Simulation summary

When hexagonal Hf2CAs (P6_3/mmc, no. 194) is calculated with TPSS, the electronic DOS in a window of about ±0.2 eV centered on the Fermi energy is 0.539 states/eV per atom.